First-principles data

Compound	Symmetry	System	Functional	Remark	Result
tetragonal RbLaTa2O7	P4/mmm	biaxially strained by +3% in the (110) plane	HSE06@PBE	-	theoretical smallest direct gap 4.267 eV
rhombohedral SrAl2ZrO6	R32	under 8 GPa pressure	GGA-PBEsol	doubtful	hole mass (harmonic mean over directions) 1.067 m_e
monoclinic Li3Eu2NbC4	C2/c	-	PBE+U	-	volume 15 Å³ per atom
Ca4Cr6O13	I-43m	-	PBE+U	-	volume 17 Å³ per atom
Zr3TiO8	Amm2	-0.5% uniaxial strain along [100]	optB88-vdW	-	mean electron mass 2.38 electron masses
rhombohedral Pb2SnHfO6	R3m	-	SevenNet-l3i5 (machine-learned potential)	-	bulk modulus 119 GPa
La2BiO2	I4/mmm	-	r²SCAN+rVV10	-	theoretical band gap 0.0 eV
orthorhombic FeCoPtNi	Pmmm	-	GGA-PBE	-	density of states within about 0.2 eV of the Fermi level 0.700 states/eV per atom; mean Fermi velocity 3.406 10⁵ m/s; spin polarisation near the Fermi level -49.55 %; largest spin moment on one atom 2.907 μB
rhombohedral NaAsF4	R-3m	-	rev-vdW-DF2	doubtful	mean electron mass 1.84 electron masses
Fe6BP	C2	-	GGA-PBE	-	largest spin moment on one atom 2.270 μB
rhombohedral LiSbO2	R-3m	-	GGA-PBE	-	energy of formation -1.2 eV per atom
trigonal MgZn3O4	P3m1	-3% uniaxial deformation along [0001]	PET-MAD-S 1.6 (machine-learned potential)	-	energy relative to the unstrained cell 3.999 meV/atom; uniaxial stress, positive in tension -3.360 GPa
hexagonal Ti3Ni3GeSi2	P-62m	-	MACE-MPA-0 (machine-learned potential)	-	volume 14 Å³ per atom
orthorhombic ScB3P4	Amm2	-	rVV10	-	density of states within about 0.4 eV of the Fermi level 0.237 states/eV per atom
TaCrN2	P-3m1	-	r²SCAN	doubtful	volume 10 Å³ per atom
hexagonal BaLaFe4O7	P63mc	-	PBE+U	-	net moment 0.5 μB per atom
GeSiO4	Cmmm	+2% biaxial strain in the (001) plane	GW (G0W0@PBE)	-	theoretical band gap 5.1 eV
tetragonal Sr2ZrPbO6	P4/mmm	-	WC	-	elastic constant C33 286.6 GPa; elastic constant C44 61.11 GPa; Poisson's ratio (Hill average) 0.269; longitudinal speed of sound in a polycrystal 6.174 km/s; transverse speed of sound in a polycrystal 3.472 km/s; elastic Debye temperature 468.8 K
orthorhombic CaMgAsI	Pmm2	-	WC	-	volume 36 Å³ per atom
MoSi2-type TaNi2	-	under 10 GPa pressure	EAM (force field)	doubtful: it relaxed to a cell whose proportions differ from the given one's by over 8%; without LO-TO splitting	top optical phonon 278 cm⁻¹
Pb2CoZnSe4	P4/mmm	-	LDA	doubtful: it includes the strain energy of another functional's geometry	energy of formation 0.0 eV per atom
cubic Pd2AuIn	Fm-3m	under 10 GPa pressure	LDA	-	lattice constant a 6.240 Å; density 14.34 g/cm³; mean distance to the nearest neighbour 2.702 Å; shortest distance from In to its first shell of neighbours 2.702 Å; longest distance from In to its first shell of neighbours 2.702 Å; change in volume -4.696 %
trigonal TlAlPAs	P3m1	fixed InAlPAs cell	r²SCAN	-	elastic constant C33 152.7 GPa; elastic constant C44 26.69 GPa; Poisson's ratio (Hill average) 0.305; longitudinal speed of sound in a polycrystal 4.541 km/s; transverse speed of sound in a polycrystal 2.407 km/s; elastic Debye temperature 276.9 K
hexagonal FeRhGe	P-62m	-	GGA-PBEsol	-	volume 14 Å³ per atom
orthorhombic SrCuOS	Pmmm	-	BLYP	doubtful	density of states within about 0.2 eV of the Fermi level 0.294 states/eV per atom
cubic NbCoPb	F-43m	biaxially strained by +1.5% in the (110) plane	GGA-PBE	-	energy relative to the unstrained cell 4.978 meV/atom; mean in-plane stress, positive in tension 2.838 GPa
rhombohedral Ca6ZnCoTi2O12	R32	-	SevenNet-l3i5 (machine-learned potential)	-	lowest optical phonon at the zone centre (negative if imaginary) 81.84 cm⁻¹
SnHgSeTe	-	nanosheet	LDA	doubtful	electron affinity 4.5 eV
orthorhombic IrPtO4	Cmmm	-	vdW-DF	-	volume 11 Å³ per atom
monoclinic In6Ga2Te3Se5	Pm	biaxially strained by -2% in the (001) plane	MACE-MPA-0+D3(BJ) (machine-learned potential)	-	volume 30 Å³ per atom
CdSnO2	P21/m	at 2 GPa	GGA-PBE	-	volume 17 Å³ per atom
tetragonal Ga2AlPAs2	I-4m2	biaxially strained by -3.6% in the (100) plane	GGA-PBEsol	without LO-TO splitting	top optical phonon 402 cm⁻¹